BaFe2TiO6 [R3], +1% uniaxial strain along [0001] by SCAN -> magnetic moment per atom 0.00 μB/atom
CoPt2Ni [P3m1], +3% biaxial strain in the (0001) plane, other dimensions held by WC -> magnetic moment per atom 0.83 μB/atom
WReS4 [P-6m2] by rev-vdW-DF2 -> magnetic moment per atom 0.08 μB/atom
WTi2VO8 [C2/m], +1% biaxial strain in the (010) plane by GGA-PBE -> magnetic moment per atom 0.23 μB/atom